DFT results

At the PBEsol+DMFT level, the IrCo4Pt(10-10) surface (P-3m1) (d_slab = 4.5 Å) shows a largest lasting moment of a d shell in the paramagnet of 1.522 μB, a largest instantaneous moment of a d shell of 1.871 μB and a mass enhancement of the quasiparticles of 3.011. At the PBEsol+DMFT level, Ti2TaZn6 (P6/mmm) shows a largest lasting moment of a d shell in the paramagnet of 0.408 μB, a largest instantaneous moment of a d shell of 1.784 μB and a mass enhancement of the quasiparticles of 1.284.